rev-vdW-DF2 gives CH₂NC(CH₃)NCH adsorbed on RuAl(110) exposing both Al and Ru atoms (remark: some starts fell apart, so it may be short-lived) a d_min(C–Ru), adsorbate C to surface Ru of 2.06 Å, a d_min(N–Al), adsorbate N to surface Al of 1.91 Å, a d_min(N–Ru), adsorbate N to surface Ru of 2.12 Å, a d_max(C-N) within the adsorbate of 1.46 Å and a carbon–carbon bond length in the adsorbate of 1.50 Å.
rev-vdW-DF2 predicts that CHOH(ads) on Ru(0001) at a preadsorbed p-cymene coverage of 0.6 nm⁻² (1.59 nm² cell, cymene: p-cymene) (remark: an adsorbed state may be short-lived) has a d_min(C–Ru), adsorbate C to surface Ru of 2.06 Å, a d_min(O–Ru), adsorbate O to surface Ru of 2.22 Å, a C-H bond length of the adsorbed species of 1.10 Å, a C-O bond length of the adsorbed species of 1.48 Å and an O-H bond length of the adsorbed species of 0.98 Å.